formula & case & theory & remark & result \\
\hline
amorphous InGaZnO4 (a-InGaZnO4) & O atom (bonded to 1 In and 2 Ga at 1.88 to 2.21 Å), defect-free quenched configuration #1 & r2SCAN with semicore states & such values missed their lab check; a learned potential made the glass & ¹⁷O quadrupole coupling C_Q (eQV_zz/h) 5.73 MHz \\
amorphous In-Ga-Zn oxide (In:Ga:Zn = 2:1:2) & O atom (bonded to 1 In and 2 Zn at 1.82 to 2.09 Å), defect-free, quenched sample 2 & DFT-r2SCAN & such values missed their lab check; a learned potential made the glass & ¹⁷O quadrupole coupling C_Q (eQV_zz/h) 5.24 MHz; EFG tensor asymmetry 0.36 \\
non-crystalline In–Ga–Zn oxide with [In]:[Ga]:[Zn] = 2:1:1 & O atom (bonded to 1 In, 1 Ga and 1 Zn; 2.69 Å from the defect) at an O vacancy (charge 0; the missing O was bonded to 1 In and 2 Ga; nearest metals In at 1.5 Å, Ga at 1.7 Å, Ga at 2.8 Å, Zn at 3.2 Å and Zn at 3.3 Å) & LAK on r2SCAN geometries & such values missed their lab check; a learned potential made the glass & ¹⁷O quadrupole coupling C_Q (eQV_zz/h) -2.66 MHz \\
non-crystalline In–Ga–Zn oxide with [In]:[Ga]:[Zn] = 2:2:1 & O atom (bonded to 3 In; 3.31 Å from the defect) at interstitial H (charge -1; as a hydroxyl; nearest metals In at 2.6 Å, In at 2.8 Å, In at 2.9 Å, Ga at 3.0 Å and In at 3.1 Å) & LAK on r2SCAN geometries & such values missed their lab check; a learned potential made the glass; the structure isn't a minimum in HSE06; metals trap two of the electrons, and in HSE06 such forms are almost never as stable as charge +1; includes a lasting rearrangement of the glass & ¹⁷O quadrupole coupling C_Q (eQV_zz/h) 6.32 MHz \\
non-crystalline In–Ga–Zn oxide with [In]:[Ga]:[Zn] = 3:1:1 & O atom (bonded to 1 In and 2 Ga; 3.75 Å from the defect) at an O vacancy holding one H (charge +1; as H on metal; the missing O was bonded to 2 In and 1 Zn; nearest metals In at 1.8 Å, Zn at 1.9 Å, In at 2.1 Å, In at 3.3 Å and Zn at 3.4 Å) & DFT-r2SCAN & such values missed their lab check; a learned potential made the glass; includes a lasting rearrangement of the glass & ¹⁷O quadrupole coupling C_Q (eQV_zz/h) 3.10 MHz; EFG tensor asymmetry 0.25 \\
amorphous InGaO_x (In/Ga = 3/1) & O atom (bonded to 1 In and 2 Ga; 2.88 Å from the defect) at an O vacancy holding two H (charge +2; as one H on metal and a hydroxyl; the missing O was bonded to 2 In and 2 Ga; nearest metals Ga at 2.0 Å, In at 2.2 Å, Ga at 2.2 Å, In at 2.7 Å and Ga at 3.4 Å) & HSE06 on r2SCAN geometries & such values missed their lab check; a learned potential made the glass & ¹⁷O quadrupole coupling C_Q (eQV_zz/h) 5.05 MHz \\
amorphous InGaO_x (In/Ga = 1/5) & O atom (bonded to 3 Ga; 3.97 Å from the defect) at interstitial H (charge +1; as a hydroxyl; nearest metals Ga at 2.5 Å, Ga at 2.5 Å, Ga at 2.7 Å, Ga at 2.8 Å and Ga at 3.1 Å) & DFT-r2SCAN & such values missed their lab check; a learned potential made the glass & ¹⁷O quadrupole coupling C_Q (eQV_zz/h) 5.38 MHz; EFG tensor asymmetry 0.11 \\
amorphous In2O3 (a-In2O3) & O atom (bonded to 4 In; to 3 In without the defect; 2.83 Å from the defect) at an O vacancy holding one H (charge -1; as H on metal; the missing O was bonded to 3 In; nearest metals In at 2.1 Å, In at 2.4 Å, In at 2.5 Å, In at 3.2 Å and In at 3.6 Å) & DFT-r2SCAN & such values missed their lab check; a learned potential made the glass; it may ionize in a larger cell; metals trap two of the electrons, and in HSE06 such forms are almost never as stable as charge +1; includes a lasting rearrangement of the glass & ¹⁷O quadrupole coupling C_Q (eQV_zz/h) 3.38 MHz; EFG tensor asymmetry 0.57 \\
amorphous Ga2O3 (a-Ga2O3) & O atom (bonded to 3 Ga at 1.81 to 1.94 Å) (the lower in coupling of 2 such), defect-free quenched configuration #1 & r2SCAN with semicore states & such values missed their lab check; a learned potential made the glass & ¹⁷O quadrupole coupling C_Q (eQV_zz/h) 4.52 MHz \\
non-crystalline In–Ga–Zn oxide with [In]:[Ga]:[Zn] = 4:2:3 & O atom (bonded to 1 In and 2 Zn at 1.89 to 2.04 Å), defect-free quenched configuration #2 & DFT-r2SCAN & such values missed their lab check; a learned potential made the glass & ¹⁷O quadrupole coupling C_Q (eQV_zz/h) 3.92 MHz; EFG tensor asymmetry 0.57 \\
amorphous InGaO_x (In/Ga = 1/1) & O atom (bonded to 3 In; to 3 In and 1 Ga without the defect; 3.84 Å from the defect) at an O vacancy (charge +2; the missing O was bonded to 3 In; nearest metals In at 1.9 Å, In at 2.3 Å, In at 2.4 Å, In at 3.1 Å and Ga at 3.2 Å) & HSE06 on r2SCAN geometries & such values missed their lab check; a learned potential made the glass & ¹⁷O quadrupole coupling C_Q (eQV_zz/h) 4.69 MHz \\